First-principles data

Calculations on VBiSe4 (P-6m2) (+1.5% (0001) biaxial strain, out-of-plane dimension fixed) with PBE+D3(BJ) yield a density of states within about 0.2 eV of the Fermi level of 0.528 states/eV per atom, a spin polarisation near the Fermi level of 6.55 %, a largest spin moment on one atom of 1.027 μB, an energy relative to the unstrained cell of 3.284 meV/atom and a mean in-plane stress, positive in tension of 1.472 GPa.

With PW91, we obtain for Pb2MnLa (I4/mmm) (remark: not the ground state) a density of states within about 0.2 eV of the Fermi level of 0.804 states/eV per atom, a spin polarisation near the Fermi level of -19.23 % and a largest spin moment on one atom of 3.840 μB.

With GGA-PBEsol, we obtain for SnCuNi2 (F-43m) (at 1.5 GPa) a density of states within about 0.2 eV of the Fermi level of 0.540 states/eV per atom and a mean Fermi velocity of 6.301 10⁵ m/s.

With optB88-vdW, we obtain for InLi4H4 (I4/m) a density of states within about 0.2 eV of the Fermi level of 0.101 states/eV per atom.

Calculations on VTa2C3 (Immm) ((100) biaxial strain, ε = +1.2%) with GGA-PBEsol yield a density of states within about 0.2 eV of the Fermi level of 0.435 states/eV per atom, an energy relative to the unstrained cell of 5.734 meV/atom and a mean in-plane stress, positive in tension of 7.930 GPa.

Calculations on MoWP2Br2 (P-6m2) (at 1 GPa) with rVV10 yield a density of states within about 0.2 eV of the Fermi level of 0.978 states/eV per atom.

With rSCAN, we obtain for Nb4TaN5 (C2/m) a density of states within about 0.2 eV of the Fermi level of 0.339 states/eV per atom.

With GGA-PBEsol, we obtain for NbWMoSi6 (Fmm2) (-0.8% biaxial strain in the (001) plane) a density of states within about 0.2 eV of the Fermi level of 0.283 states/eV per atom, an energy relative to the unstrained cell of 3.180 meV/atom and a mean in-plane stress, positive in tension of -4.614 GPa.